{"compound": "intermediate formed when BCl₃ undergoes gas-phase ligand exchange with BH₃ to yield BHCl₂ and BH₂Cl", "system": "2S+1 = 1, both reactant-side and product-side bonds present", "method": "PBE0-D3(BJ)//ωB97X-D3(BJ)", "remark": "not checked against measurements", "enthalpy change from the free reactants at 298 K [kJ/mol]": -57.8}
{"compound": "pre-reaction complex for the gas-phase abstraction reaction TaF₅ + H → TaF₄ + HF", "system": "S = 1/2", "method": "ωB97M-V//ωB97X-D3(BJ)", "remark": "not checked against measurements; strong spin-orbit coupling is left out", "enthalpy change from the free reactants at 298 K [kJ/mol]": 0.8}